Simulation summary

- AgAuCd₄Ga₂O₈ [C2, #5]: SevenNet-0 (machine-learned potential) mean atomic volume 15.7 Å³/atom
- MoAl₅ [C2/c, #15], Sn on the Mo site (Sn(Mo)), 1 in every 6 substituted: r²SCAN lattice constant a 8.534 Å, b 4.923 Å, cell parameter along the c axis 9.345 Å, ⟨d⟩ from the doped site to its 12 NNs 2.890 Å, volume change per atom 2.818 %
- Ca₂PbBr₆ [P3̄1m, #162]: r²SCAN directional harmonic mean hole mass ⟨1/mh*⟩⁻¹ 0.708 m0
- Ti₄Zn [Fmmm, #69]: LDA electronic density of states near the Fermi level (within about 0.4 eV) 1.283 states/eV per atom
- Ba₂AgCu [P1̄, #2]: PBEsol electronic density of states near the Fermi level (within about 0.4 eV) 0.735 states/eV per atom
- Pb2FeTaO6 [I4/m]: HSE06 (remark: not the ground state) magnetic moment 0.50 μ_B/atom
- In₅GaSb₆ [P1, #1], Pb on the In site (Pb(In)) (site 2 of 3), 1 in every 15 substituted: optB88-vdW theoretical E_LUMO − E_HOMO 0.000 eV
- TaNbV₂O₁₀ [P1, #1], neutral O monovacancy (v(O)) (site 8 of 10), periodic cell with 28 atoms: PBEsol+DMFT largest paramagnetic-state d-shell local moment at long times 0.988 μB, instantaneous d-shell moment (maximum over sites) 1.638 μB